Calculated properties

Task: estimate the r2SCAN+rVV10 result for F<sub>2</sub> adsorbate on a bare m-HfO<sub>2</sub>(001) slab (coverage 0.95 per nm², reacted: split into 2 × F (on Hf), 1 F-F bond opened) (remark: the surface is metastable, as it has a lower form).
Answer: Bader charge of the adsorbate, summed over its original atoms -1.50 e and change in vacuum level on adsorption 0.46 eV